Computed values

Crystal  Symmetry  Functional  E_f [eV per atom]
tetragonal Ba₂SrPd₄Sn₃  P4̄m2, tetragonal  DFT (r2SCAN)  -0.73
monoclinic LaNb(PO₄)₂(SO₄)  Cc, monoclinic  DFT (r2SCAN)  -2.52
rhombohedral LaFe₂Si  R3̄m, rhombohedral  DFT (r2SCAN)  -0.25
Sc3SiC3  Cmcm  DFT (r2SCAN)  -0.61
triclinic C₁₀H₁₀N₈Ni  P1̄, triclinic  r2SCAN+rVV10  0.09
La4CO2S  P2/m  DFT (r2SCAN)  -2.15
triclinic MnTiNbSe₄  P1, triclinic  DFT (r2SCAN)  -1.09
monoclinic Rb₂Na₃InI₆  C2/m, monoclinic  r2SCAN+rVV10  -1.36